At the r2SCAN ΔSCF on r2SCAN+rVV10 geometries level, a C atom (in C6H17HfN3; bonded to 2 H, N and Hf) of the adsorbed product of the step O-Hf(NMe2)3* + O → O-Hf(NMe2)2(NMeCH2)* + OH (earlier: Hf(NMe2)4 binds at O-H and loses NMe2 as HNMe2) on hydroxylated m-HfO2(-111) slab with 2.3 singly coordinated and 2.3 bridge-bonded OH groups per nm² of surface (coverage 0.76 per nm²) (remark: not checked against measurements; the product may have lower forms; less sure, as electrons probably drifted into a level that the hole pulls down; about the mean of a spin-split line) shows a core-level C 1s binding-energy shift relative to C bonded to 3 H and N in gaseous Hf(NMe2)4, a mean over 8 such atoms of -1.28 eV and a relaxation part of the C 1s core-level binding-energy shift relative to C with 3 H and N neighbors in isolated gas-phase tetrakis(dimethylamino)hafnium, averaged over 8 such atoms of -1.98 eV.